Simulation summary

* CsCaI₃ (R-3c), neutral point defect Iᵢ, 30-site supercell: DFT (PBEsol) (remark: doubtful: the cell, or its vacuum, may be too small for this result) calculated largest eigenvalue gap in the neighborhood of the Fermi level 2.713 eV, calculated energy separation between the highest filled and lowest empty states 0.316 eV
* Ca2NiCuSn4 (Amm2), (010) surface, 8.7 Å film: BEEF-vdW DOS near E_F (about ±0.2 eV) 0.513 states/eV per atom
* Ti6Co2NiPd3 (Cmmm): HSE12 DOS near E_F (about ±0.4 eV) 0.584 states/eV per atom
* MgGeO3, (110) film, about 8 Å thick, with S for the outermost O: r2SCAN meta-GGA ionization energy 6.2 eV
* La₂YFe₉ (R-3m), neutral point defect V(Fe) (site 2 of 3), 36-site supercell: r2SCAN meta-GGA mean outward NN displacement Δr around the defect -0.075 Å, largest displacement magnitude among host-lattice atoms 0.173 Å
* TaRh5Ga4 (P4/mmm), (110) surface, 4.1 Å film: r²SCAN+SOC workfunction 4.6 eV
* LaNiO₆I (P312), (11-20) slab, thickness t = 7.8 Å: r²SCAN+rVV10 conduction band minimum below the vacuum level 5.1 eV
* Ti₅Cu₃ (P4/mmm): r²SCAN+rVV10 DOS near E_F (about ±0.4 eV) 0.840 states/eV per atom
* Sr2TiTaO6 (Fm-3m), Sc substituting for Sr, 1 in 8: HSE06 hybrid DFT (remark: doubtful: the cell's symmetry or starting geometry may have kept it from a lower structure) DOS near E_F (about ±0.4 eV) 0.295 states/eV per atom
* Nb₃WS₈ (Cm): DFT-LDA DOS near E_F (about ±0.4 eV) 0.558 states/eV per atom
* TaNb₆C₃N₄ (Cm), neutral point defect Bᵢ, 42-site supercell: HSE06 hybrid DFT DOS near E_F (about ±0.4 eV) 0.294 states/eV per atom
* Nb₂CrRuN₂ (P4mm): DFT (PBEsol) (remark: without LO-TO splitting) highest-frequency Γ mode without LO–TO splitting 607 cm-1